With r2SCAN+rVV10, we obtain for the reaction MeSO3H → CH3O3S* + H* (by C-H scission; MeSO3H = methanesulfonic acid) on bare W(110) (1.13 nm² cell) a dTS(C–H) of the bond cleaved in the reaction of 1.40 Å and a lower bound on ν_imag of the transition state of 1129 cm-1.

With r2SCAN+rVV10, we obtain for the reaction SiH3(nBu) → C4H11Si* + H* (by C-H scission; SiH3(nBu) = butylsilane) on pristine Ru(0001) (1.01 nm² periodic slab model) (remark: other bonds change too) a dTS(C–H) of the bond cleaved in the reaction of 1.63 Å and a lower bound on ν_imag of the transition state of 894 cm-1.

With r2SCAN+rVV10, we obtain for the reaction iPrOH → C3H7O* + H* (by C-H scission, on the surface's metal atoms; iPrOH = isopropanol) on bare (100) face of TiN (1.16 nm² periodic slab model) a dTS(C–H) of the bond cleaved in the reaction of 1.68 Å and a lower bound on ν_imag of the transition state of 961 cm-1.

Calculations on the reaction C6H6 → C6H5* + H* (by C-H scission) on pristine Cu(111) (0.88 nm² periodic slab model) with r2SCAN+rVV10 yield a dTS(C–H) of the bond cleaved in the reaction of 1.77 Å, a lower bound on ν_imag of the transition state of 1080 cm-1 and a zero-point energy difference between the transition state and the separated reactants of -0.22 eV.